{"compound": "La4PdN", "space_group": "#15", "method": "r2SCAN meta-GGA", "calculated band-gap energy [eV]": 0.00}
{"compound": "La2Co3PdAs4", "space_group": "#115", "method": "r2SCAN meta-GGA", "La 5d orbital occupancy per atom": 2.3, "La 4f orbital occupancy per atom": 0.2, "normalized first moment of the occupied La 4f projected density of states about EF [eV]": -1.89, "Co 3d orbital occupancy per atom": 7.9, "normalized first moment of the occupied Co 3d projected density of states about EF [eV]": -1.84, "Pd 4d orbital occupancy per atom": 9.3}
{"compound": "WFeP8", "space_group": "P-31c", "method": "r2SCAN meta-GGA", "⟨q_Bader⟩(W) [e]": 0.97, "⟨q_Bader⟩(Fe) [e]": 0.35, "⟨q_Bader⟩(P) [e]": -0.16}
{"compound": "CaMg2Au4", "space_group": "#139", "method": "r2SCAN meta-GGA", "remark": "metallic, and in good metals electrons carry most of the heat", "electron thermal conductivity ke at room temperature (WF law) [W m⁻¹ K⁻¹]": 66, "bulk-to-shear modulus ratio": 3.00, "vl [km s⁻¹]": 3.40, "S-wave velocity VS [km s⁻¹]": 1.63, "vm [km s⁻¹]": 1.84, "Debye characteristic temperature [K]": 203, "glass limit of κ_lat [W m⁻¹ K⁻¹]": 0.51}
{"compound": "InSnF3", "space_group": "#8", "method": "r2SCAN+rVV10", "In 5s orbital occupancy per atom": 1.6, "normalized first moment of the occupied In 5s projected density of states about the VBM [eV]": -2.50, "In 5p orbital occupancy per atom": 0.7, "normalized first moment of the occupied In 5p projected density of states about the VBM [eV]": -4.09, "Sn 5s orbital occupancy per atom": 1.6, "normalized first moment of the occupied Sn 5s projected density of states about the VBM [eV]": -4.98}
{"compound": "Ba2CeScO6", "space_group": "#87", "method": "r2SCAN meta-GGA", "V/N [Å³ per atom]": 15.7}
{"compound": "Na4NiI6F", "space_group": "Cm", "method": "r2SCAN+U+rVV10", "me* at 18° from c [mₑ]": 16}
{"compound": "Hf2ZnSb", "space_group": "#11", "method": "r2SCAN meta-GGA", "orbital-resolved DOS at EF for Hf 5d (eV⁻¹ per Hf atom)": 0.74, "orbital-resolved DOS at EF for Zn 3d (eV⁻¹ per Zn atom)": 0.021, "orbital-resolved DOS at EF for Sb 5s (eV⁻¹ per Sb atom)": 0.006, "orbital-resolved DOS at EF for Sb 5p (eV⁻¹ per Sb atom)": 0.061}
{"compound": "CsRbAl2F8", "space_group": "R-3", "method": "r2SCAN meta-GGA", "calculated band-gap energy [eV]": 7.61}
{"compound": "Ba2PdCmO6", "space_group": "#225", "method": "r2SCAN meta-GGA", "highest O NQR frequency [MHz]": 2.23}
{"compound": "Ba2AgBi", "space_group": "#225", "method": "r2SCAN+rVV10", "pressure derivative of the band gap [meV/GPa]": -25.7, "calculated slope of Eg versus the natural logarithm of volume [eV]": 0.80, "calculated derivative of the smallest direct gap with respect to ln V [eV]": 0.86, "bulk modulus (K) [GPa]": 31.2}
{"compound": "C14H21BrO3", "space_group": "P21", "method": "r2SCAN+rVV10", "hole mass along the b-axis [mₑ]": 5.4, "hole effective mass mh* at 4° to the [101] axis [mₑ]": 6.2, "hole effective mass mh* at 14° to the [10−1] axis [mₑ]": 15}